DFT results

Crystal	Space group	Case	Functional	Remark	Result	measured
MgLa₂Ga₂	-	(100)-oriented film, thickness t ≈ 8 Å (ordered-cell indices)	vdW-DF-cx	-	DOS near E_F (about ±0.2 eV) 0.893 states/eV per atom	-
CaAu₂Al	R-3m	(11-20) slab, 4.5 Å thick layer	r2SCAN+D3(BJ)-ATM	doubtful	DOS near E_F (about ±0.2 eV) 0.297 states/eV per atom	-
Au3Cu	Pm-3m	(311) surface, 7.2 Å film	HSE	doubtful: it includes the strain energy of another functional's geometry	surface formation energy 1.10 J m⁻²	-
ilmenite-type lithium niobate	R-3	Re atom occupying a Nb lattice site, sublattice concentration 1/8	HSE	-	calculated max. energy gap near E_F 2.452 eV; calculated electronic gap between occupied and empty levels 1.579 eV; net magnetic moment of the simulation cell (spin only) 2 μB; maximum spin magnetic moment on a single atom 1.589 μB	undoped LiNbO3 (R3c): band gap = 4.0 eV (approximate value)
Mg2LaZn4	I4/mmm	(100) surface, 6.9 Å film	GGA-PBEsol	-	surface formation energy 1.16 J m⁻²	-
NpO₂F₂ (neptunyl fluoride)	R-3m	-	HSE06+D3(BJ)	-	net magnetization 0.20 μ_B/atom	-
TiCu₂Al	Fm-3m	Ga atom occupying a Ti lattice site, sublattice concentration 1/8	OFR2	-	DOS near E_F (about ±0.4 eV) 0.408 states/eV per atom	-
Sc₄Ir₂Rh	R-3m	(0001) slab, 7.3 Å thick layer	HSE12s	-	calculated band gap E_g 0.00 eV	-